First-principles data

According to LAK on r²SCAN geometries, an O atom (bonded to 3 Ga; 3.92 Å from the defect) at an O vacancy (charge 0; the missing O was bonded to 3 In and 1 Ga; nearest metals In at 1.5 Å, In at 2.1 Å, Ga at 2.5 Å, In at 2.8 Å and Ga at 3.5 Å) in amorphous InGaZnO4 (remark: such values missed their lab check; a learned potential made the glass) has a ¹⁷O quadrupolar coupling constant C_Q of 6.11 MHz. At the HSE06 on r²SCAN geometries level, an O atom (bonded to 2 In and 1 Zn at 1.93 to 2.09 Å) in amorphous 2:2:1 indium-gallium-zinc oxide (quenched structure 3, no defects) (remark: such values missed their lab check; a learned potential made the glass) shows a ¹⁷O quadrupolar coupling constant C_Q of 5.97 MHz.